{"compound": "Ag1 Ti1 Zn6", "space_group": "P4/mmm", "system": "Au(Zn) (next to 2 Ag, 2 Ti and 8 Zn), 1 in every 24 substituted", "method": "DFT (r2SCAN)", "substitution energy E_sub [eV]": -0.48}
{"compound": "ordered Hf0.75Ti0.25As", "space_group": "P3m1", "system": "Nb(Ti), 1 in every 4 substituted", "method": "hybrid DFT (HSE06)", "substitution energy E_sub [eV]": 0.92}
{"compound": "ilmenite-type nickel(II) titanate", "system": "Mo(Ti), 1 in every 8 substituted", "method": "DFT (r2SCAN)", "remark": "not the ground state; doubtful", "substitution energy E_sub [eV]": 4.35}
{"compound": "NiAs-type SnCu", "system": "Ag(Cu), 1 in every 16 substituted", "method": "DFT (r2SCAN)", "substitution energy E_sub [eV]": 0.35}
{"compound": "nickel aluminate (NiAl2O4)", "space_group": "I41/amd", "system": "C(O), 1 in every 16 substituted", "method": "DFT (r2SCAN)", "remark": "doubtful: the run may have ended in a false, metastable or unconverged electronic or spin state", "substitution energy E_sub [eV]": 6.96}
{"compound": "Ag1 Au5 Ga2", "space_group": "I4/mcm", "system": "Cu(Ag), 1 in every 4 substituted", "method": "optPBE-vdW", "remark": "doubtful: it includes the strain energy of another functional's geometry", "substitution energy E_sub [eV]": 0.07}
{"compound": "Ca2Zn7Al", "space_group": "P-4m2", "system": "La substituting for Ca, 1 in 8", "method": "DFT (PBEsol)", "substitution energy E_sub [eV]": -0.61}
{"compound": "ZrCuAl2", "space_group": "C2/m", "system": "Ta substituting for Zr (16-fold site), 1 in 9", "method": "r2SCAN+SOC", "remark": "doubtful: it includes the strain energy of another functional's geometry", "substitution energy E_sub [eV]": 0.83}
{"compound": "ordered CaIn2.5Ga0.5", "space_group": "I4/mmm", "system": "Pb(In) (next to 4 Ca, 2 Ga and 6 In), 1 in every 20 substituted", "method": "MACE-MPA-0 (machine-learned potential)", "substitution energy E_sub [eV]": 0.05}
{"compound": "Cu3Au-type VIr3", "system": "Ag(V), 1 in every 8 substituted", "method": "hybrid DFT (HSE06)", "substitution energy E_sub [eV]": 3.99}
{"compound": "β-TaNO", "space_group": "P21/c", "system": "P(N), 1 in every 16 substituted", "method": "PET-OMat-S (machine-learned potential)", "substitution energy E_sub [eV]": 4.45}
{"compound": "Cu2InAlS2Se2", "space_group": "P1", "system": "Ti substituting for In, 1 in 4", "method": "DFT (r2SCAN)", "substitution energy E_sub [eV]": -1.07}